First-principles data

Q: What does DFT (r2SCAN) give for a film with its surfaces parallel to the (100) planes of BaIn3Mg (~7 Å thick, outermost In replaced by Tl)?
A: The work function Φ is 3.71 eV.

Q: What does hybrid DFT (HSE06) give for Al3CoTa2 (10-10) in P63/mmc, No. 194 (thickness t = 13.2 Å) (remark: doubtful: it includes the strain energy of another functional's geometry)?
A: The γ_surf is 2.22 J m-2.

Q: What does MACE-MPA-0+D3(BJ) (machine-learned potential) give for the neutral Li_i defect in strontium calcium orthosilicate in P21/m, No. 11 (supercell size: 28 atoms, reference: pure elements)?
A: The defect formation energy is -1.16 eV.

Q: What does DFT (r2SCAN) give for CaGeIr2Si (100) in P4/nmm, No. 129 (thickness t = 4.1 Å)?
A: The work function Φ is 4.08 eV.

Task: estimate the AM05 result for the (110) surface of Ti3In in Fm-3m (6.9 Å film) (remark: doubtful: the cell's symmetry or starting geometry may have kept it from a lower structure).
Answer: magnetization M 0.48 μB per atom

Q: What does DFT (r2SCAN) give for AlMo5Nb6 (001) in Immm, No. 71 (thickness t = 20.3 Å)?
A: The work function Φ is 4.77 eV.

Task: estimate the r2SCAN+SOC result for Pt2PdCu3 in P4/mmm (remark: doubtful: it includes the strain energy of another functional's geometry).
Answer: E_f -0.13 eV atom⁻¹

Task: estimate the SevenNet-l3i5 (machine-learned potential) result for the Ge_Al defect (next to 6 Al, 4 Cu and 4 Rh) in Al3Cu2Rh in P4/mmm, No. 123 (1/12 substitution).
Answer: substitution energy E_sub 1.09 eV